## Si migration along O-Si⁴⁺-O at a rough Si(001)/SiO2 interface (around site 30, Si-O-Si angles 160° and 135°)
HSE results
energy of formation relative to the atom in the silicon crystal: 4.10 eV